DFT results

[r2SCAN] Mo₈Mn (space group No. 139): mean Bader basin volume (Mo) = 15.8 Å³, mean Bader basin volume (Mn) = 12.4 Å³